Simulation summary

r²SCAN+D3(BJ) run on Al₄GeO₁₀Si [Amm2], neutral H interstitial, 48-site supercell, all Δμ = 0 relative to the elemental phases (remark: doubtful: it includes the strain energy of another functional's geometry) finished: formation energy = 2.74 eV
HSE06 hybrid DFT run on ordered Ga₀.₆₂₅Al₀.₃₇₅Sb [Amm2], neutral Ga antisite on the Sb site (site 3 of 5), 32-site supercell, all Δμ = 0 relative to the elemental phases (remark: doubtful: it includes the strain energy of another functional's geometry) finished: formation energy = 2.27 eV
HSE06 hybrid DFT run on MnMoV₂ [P4/mmm], neutral missing Mo atom, 32-site supercell, all Δμ = 0 relative to the elemental phases (remark: doubtful: it includes the strain energy of another functional's geometry) finished: formation energy = 3.27 eV
AM05 run on BaBiO₆Os [P312], neutral H interstitial, 27-site supercell, all Δμ = 0 relative to the elemental phases (remark: doubtful: it includes the strain energy of another functional's geometry) finished: formation energy = 1.40 eV
rev-vdW-DF2 run on Lu₂Si₂O₇ (lutetium disilicate) [P4₁2₁2], neutral missing O atom (site 2 of 4), 44-site supercell, all Δμ = 0 relative to the elemental phases (remark: doubtful: it includes the strain energy of another functional's geometry) finished: formation energy = 6.32 eV
HSE06 hybrid DFT run on I₆InY, neutral Y antisite on the In site in a sheet, 32-site supercell, all Δμ = 0 relative to the elemental phases finished: formation energy = -4.28 eV
HSE06 hybrid DFT run on La6Ge2AsTe3 [P-1], neutral Te vacancy (site 2 of 2), 36-atom cell, from the pure elements (remark: doubtful: it includes the strain energy of another functional's geometry) finished: formation energy = 4.41 eV
r²SCAN+SOC run on ordered Sr₀.₇₅Ca₀.₂₅Ag [P4/mmm], neutral missing Sr atom (site 1 of 3), 32-site supercell, all Δμ = 0 relative to the elemental phases finished: formation energy = 1.39 eV
r²SCAN+SOC run on CdHg₆S₈Zn [P4̄2m], neutral missing Hg atom (site 1 of 3), 32-site supercell, all Δμ = 0 relative to the elemental phases (remark: doubtful: it includes the strain energy of another functional's geometry) finished: formation energy = 2.77 eV
HSE06 hybrid DFT run on ordered Sn₀.₁₂₅Si₀.₃₇₅Ge₀.₅ [Pm], neutral missing Sn atom (site 2 of 2), 32-site supercell, all Δμ = 0 relative to the elemental phases (remark: doubtful: it includes the strain energy of another functional's geometry) finished: formation energy = 2.40 eV
PET-OMat-S (machine-learned potential) run on Cd₂Pb₄Se₅Te [P3̄m1], neutral Pb antisite on the Se site (site 1 of 3), 36-site supercell, all Δμ = 0 relative to the elemental phases finished: formation energy = 2.08 eV
DFT (PBEsol) run on CoCrPt₂ [P4/mmm], neutral missing Co atom, 32-site supercell, all Δμ = 0 relative to the elemental phases (remark: doubtful) finished: formation energy = 1.24 eV
HSE06 hybrid DFT run on BeCu₂I₄ [I4̄2m], neutral I interstitial, 35-site supercell, all Δμ = 0 relative to the elemental phases (remark: doubtful: it includes the strain energy of another functional's geometry) finished: formation energy = 2.51 eV
vdW-DF-cx run on Al₂Ga₃In₂N₇ [Cm], neutral missing N atom (next to 3 Ga and 1 In), 42-site supercell, all Δμ = 0 relative to the elemental phases (remark: doubtful: it includes the strain energy of another functional's geometry) finished: formation energy = 3.35 eV
r2SCAN meta-GGA run on Ag₃Pt₅ [Cm], neutral missing Pt atom (site 1 of 3), 32-atom cell, Pt-rich growth conditions finished: formation energy = 1.20 eV
r2SCAN meta-GGA run on Ga₄Ir₂Sc [R3̄m], neutral Ir antisite on the Ga site (10-fold site), 49-site supercell, all Δμ = 0 relative to the elemental phases (remark: doubtful) finished: formation energy = 0.88 eV